First-principles data

formula	symmetry	case	method	remark	result
Rb2AgLaCl6	Fm-3m	+1.5% biaxial strain in the (110) plane, other dimensions held	r2SCAN	-	computed Eg^dir 4.012 eV
CsTcF6	#166	-	HSE06	doubtful: a missing or small moment may come from starting with too little spin, or none	computed Eg^dir 2.381 eV
BeCu2GeS4	#82	-	r2SCAN	-	computed Eg^dir 1.446 eV
Rb2KAs	P63/mmc	-	HSE06	-	computed Eg^dir 0.597 eV
C4H5BrClN3	#2	pressurized to 1.5 GPa	HISS	-	computed Eg^dir 3.687 eV
Pb2MgSTeSe	#8	-	HSE06	-	computed Eg^dir 0.849 eV
GeCl2Br2	#15	-	r2SCAN+D3(BJ)	-	computed Eg^dir 3.766 eV
Zn2Si2PSb2As	#5	biaxially strained by +1.5% in the (001) plane	PBEsol	-	computed Eg^dir 0.229 eV
SrBa4Se4S	#71	constrained to the SrPb4Se4S lattice	HSE06	-	computed Eg^dir 2.563 eV
HCdOF	#31	-	HSE06	-	computed Eg^dir 3.755 eV
BaCaScNbO6	#146	-	PBEsol	-	computed Eg^dir 3.300 eV
Al4PAsSb2	#8	-1.5% axial strain in the [001] direction	GW (G0W0@r2SCAN)	-	computed Eg^dir 1.814 eV
C22H18O2	P-1	at 2 GPa	DD-r2SCANH	-	computed Eg^dir 4.262 eV
GaBP2	#156	-	HSE06	-	computed Eg^dir 1.305 eV
Nb2MoO8	Cmm2	at 5 GPa	GW (G0W0@r2SCAN)	-	computed Eg^dir 2.909 eV
Al3BP3Sb	#38	-	PBEsol	-	computed Eg^dir 0.793 eV
BaSr2Ti3O9	#123	biaxially strained by -0.5% in the (100) plane	PBEsol	-	computed Eg^dir 2.088 eV
C24H28N2O4	#15	pressurized to 3 GPa	HSE06+D3(BJ)	-	computed Eg^dir 2.065 eV; direction-averaged hole mass mh (harmonic mean) 1.912 m₀
TiSn3S6Se2	#5	+1.6% biaxial (100) strain at constant perpendicular cell length	PBEsol	doubtful: the gap is so narrow that the bands may be crossed or inverted	computed Eg^dir 0.167 eV
NaScTi2O6	#146	constrained to the NaScPb2O6 lattice	PBEsol	-	computed Eg^dir 3.377 eV
Ba2TiPbO6	#123	-	HSE06	-	computed Eg^dir 1.539 eV
Cd6S2SeTe3	#156	biaxially strained by -0.8% in the (10-10) plane	HSE06	-	computed Eg^dir 0.877 eV; ΔE vs. the undeformed cell 1.099 meV atom⁻¹; mean in-plane stress σ∥ (positive = tensile) -0.568 GPa
SnGe4Se5	C2/m	+1% uniaxial strain along [100]	GAM	-	computed Eg^dir 0.326 eV
LiLaO2	P4/nmm	-	DD-PBE0	-	computed Eg^dir 3.388 eV